## TaSbO<sub>5</sub>(1 0 0) surface (Cc)
DFT (r2SCAN) results
remark: may be polar
E<sub>surf</sub>: 1.21 J m⁻²

## Cu<sub>2</sub>BeSnTe<sub>4</sub>(1 0 0) surface (I-4)
r2SCAN+rVV10 results
E<sub>surf</sub>: 0.64 J m⁻²

## half-Heusler ZrCoSb(3 3 1) surface (F-43m), no spin
DFT (r2SCAN) results
remark: may be polar
E<sub>surf</sub>: 1.99 J m⁻²

## NiAs-type AuSn(10-10) surface
DFT (r2SCAN) results
E<sub>surf</sub>: 0.63 J m⁻²

## TlAlTe<sub>2</sub>(1 0 0) surface (I4/mcm)
r2SCAN+rVV10 results
E<sub>surf</sub>: 0.30 J m⁻²

## In<sub>2</sub>B<sub>3</sub>Se<sub>3</sub>(0 1 0) surface (P-1)
DFT (r2SCAN) results
E<sub>surf</sub>: 0.06 J m⁻²

## Zn2SiSe4 (I-4), (123) surface
r2SCAN+rVV10 results
E<sub>surf</sub>: 0.73 J m⁻²

## NaCa<sub>2</sub>SbO(1 1 0) surface (P4/mmm)
r2SCAN+rVV10 results
E<sub>surf</sub>: 1.08 J m⁻²